DFT results

1. tetragonal ordered Hf$_{0.5}$Zr$_{0.25}$Ti$_{0.25}$O$_{2}$ (I$\bar{4}$): DFT (PBE) (remark: doubtful: it includes the strain energy of another functional's geometry) excess enthalpy over a mechanical mixture of I41/a HfZrO$_{4}$ and I41/a HfTiO$_{4}$ 0.978 meV/atom